First-principles data

Task: estimate the DFT-PBEsol result for GeLi8O8Sn (space group Amm2, #38) (+4.5% shear strain between [010] and [001]).
Answer: harmonic average of the effective mass of holes over crystal directions 1.522 m0, median optical transition energy E_med 9.080 eV, elastic strain energy 2.618 meV atom⁻¹ and shear component of the stress tensor 1.838 GPa